When a (001)-oriented cotunnite-type CaF$_{2}$ surface (3.5 Å slab) is calculated with PET-MAD-S 1.6 (machine-learned potential), the surface energy is 0.4 J/m2. Experiment gives CaF2 (Fm-3m) a surface energy of 0.45 J/m² (experimental). We ran DFT-LDA on a (100)-oriented ZrPtSi$_{2}$ surface (Pmn2$_{1}$) (8.1 Å slab) (remark: doubtful: it includes the strain energy of another functional's geometry) and found that its surface energy is 1.5 J/m2. When a (100)-oriented Co$_{2}$ZrSi$_{2}$ surface (I4/mmm) (7.4 Å slab) is calculated with DFT (r2SCAN) (remark: doubtful: it includes the strain energy of another functional's geometry), the surface energy is 2.8 J/m2. We ran DFT (PBEsol) on a (11$\bar{2}$0)-oriented LiBiO$_{3}$ surface (R$\bar{3}$c) (10.9 Å slab) (remark: doubtful: it includes the strain energy of another functional's geometry) and found that its surface energy is 1.2 J/m2.